With HISS, we obtain for a (100)-oriented film of Mn1 N1 Si1 Y1 (thickness: approx. 7 Å, indexing: ordered cell, substitution: Ni for outermost Mn) a largest spin moment on one atom of 3.128 μB.